reaction HCOOH* → HCO* + OH* on Ru(0001) precovered with 1.3 (EtCp) per nm², 1.59 nm² surface supercell | optB88-vdW//rev-vdW-DF2 (remark: the same calculation in rev-vdW-DF2 missed its lab check on clean surfaces' barriers; the clean surface's cell may differ in width) | ΔEa,app (covered − clean), with gas-phase reference states: -0.02 eV
bond cleavage in MoO2Cl2* forming MoOCl2* + O* on Si-terminated tetragonal MoSi2(112) after preadsorption of 7.3 O atoms nm⁻², 1.24 nm² surface supercell | rev-vdW-DF2 (remark: this method missed its lab check on clean surfaces' barriers; the layer has a lower arrangement that the search missed; the surface itself rearranges; may include a further rebuilding of the surface; only an estimate, as no saddle converged; the clean surface's value is doubtful) | ΔEa,app (covered − clean), with gas-phase reference states: -0.51 eV
reaction Rh(acac)(cod)* → Rh(acac)* + cod* on Rh(111) precovered with 2.5 CH3 per nm², 1.57 nm² cell, acac: acetylacetonate, cod: 1,5-cyclooctadiene | optB88-vdW//rev-vdW-DF2 (remark: the same calculation in rev-vdW-DF2 missed its lab check on clean surfaces' barriers; the search may have missed a lower arrangement of the layer; the clean surface's value is doubtful; DFT didn't follow the whole path) | ΔEa,app (covered − clean), with gas-phase reference states: -0.46 eV
*SiH4 → *SiH3 + *H on N(CH3)2*-precovered Mo(110), 4.5 N(CH3)2* nm⁻², 1.12 nm² surface supercell | RPBE//rev-vdW-DF2 (remark: the layer rearranges into a higher form than its reference, and a lower one may exist; the clean surface's value is doubtful) | ΔEa,app (covered − clean), with gas-phase reference states: 1.86 eV
the reaction Al(CH3)3F* → Al(CH3)3* + F* on Al-terminated RuAl(100) precovered with 16.7 F per nm², 1.07 nm² cell | optB88-vdW//rev-vdW-DF2 (remark: the same calculation in rev-vdW-DF2 missed its lab check on clean surfaces' barriers; the barrier may be far too high, as the path may not begin at the reactant's lowest pose; the saddle has no imaginary mode on a rigid slab; the surface itself rearranges; the layer rearranges into a higher form than its reference, and a lower one may exist; the search may have missed a lower arrangement of the layer; it binds differently on the clean surface) | ΔEa,app (covered − clean), with gas-phase reference states: 2.57 eV
the reaction AlH3(N(CH3)3)* → AlH2(N(CH3)3)* + H* on Al-terminated θ-CuAl2(001) precovered with 8.2 Cl per nm², 1.46 nm² cell | optB88-vdW//rev-vdW-DF2 (remark: the same calculation in rev-vdW-DF2 missed its lab check on clean surfaces' barriers; the saddle has no imaginary mode on a rigid slab; the surface itself rearranges; the layer rearranges into a higher form than its reference, and a lower one may exist; it binds differently on the clean surface) | ΔEa,app (covered − clean), with gas-phase reference states: -0.72 eV
the reaction CHCC* → CH* + C2* on Si-terminated CoSi2(111) precovered with 8.1 O per nm², 1.12 nm² cell | r²SCAN+rVV10//rev-vdW-DF2 (remark: the same calculation in rev-vdW-DF2 missed its lab check on clean surfaces' barriers; the layer has a lower arrangement that the search missed; the barrier may be too high, as the path starts above the reactants' lowest state; the surface itself rearranges; counts from the reactant's rearranged layer; the top may be too high, as its layer is in a higher form than the reactant's; the search may have missed a lower arrangement of the layer; may include a further rebuilding of the surface) | ΔEa,app (covered − clean), with gas-phase reference states: -0.87 eV
reaction Sc(cyclo[CCHCHCHCH])* → Sc* + cyclo[CCHCHCHCH]* on Al/Sc-terminated Al3Sc(111) precovered with 10.3 N per nm², 1.16 nm² surface supercell | rev-vdW-DF2 (remark: this method missed its lab check on clean surfaces' barriers; the barrier may be far too high, as the path may not begin at the reactant's lowest pose; the saddle has no imaginary mode on a rigid slab; the surface itself rearranges; the layer rearranges into a higher form than its reference, and a lower one may exist; may include a further rebuilding of the surface) | ΔEa,app (covered − clean), with gas-phase reference states: -2.32 eV
reaction N2H4* → 2 NH2* on Ir(111) precovered with 1.2 (MeCp) per nm², 1.61 nm² surface supercell | RPBE//rev-vdW-DF2 (remark: the clean surface's cell may differ in width) | ΔEa,app (covered − clean), with gas-phase reference states: 0.34 eV
reaction Ni(tmeda)Cl2* → Ni(CH3N(CH2)CH2CH2N(CH3)CH3)Cl2* + H* on Al/Ni-terminated NiAl(110) precovered with 12.2 Al per nm², 1.64 nm² cell, tmeda: tetramethylethylenediamine | RPBE//rev-vdW-DF2 (remark: only an estimate, as no saddle converged; may be bound too weakly, as this method favours another spin; it binds differently on the clean surface) | ΔEa,app (covered − clean), with gas-phase reference states: -0.95 eV
reaction Ni(iPr-amd)2* → Ni(CH3CH(CH3)NC(CH2)NCH(CH3)CH3)(iPr-amd)* + H* on Ni/Si-terminated NiSi(111) precovered with 2.6 H per nm², 1.54 nm² cell, iPr-amd: N,N'-diisopropylacetamidinate | optB88-vdW//rev-vdW-DF2 (remark: the same calculation in rev-vdW-DF2 missed its lab check on clean surfaces' barriers; the layer rearranges into a higher form than its reference, and a lower one may exist; it binds differently on the clean surface) | ΔEa,app (covered − clean), with gas-phase reference states: 0.54 eV
dissociation of adsorbed SiCl3I into adsorbed SiCl3 and I on the Si-terminated (111) surface of C54-phase TiSi2 with 8.8 preadsorbed Si atoms per nm², 1.36 nm² surface supercell | rev-vdW-DF2 (remark: this method missed its lab check on clean surfaces' barriers; it binds differently on the clean surface) | ΔEa,app (covered − clean), with gas-phase reference states: 0.16 eV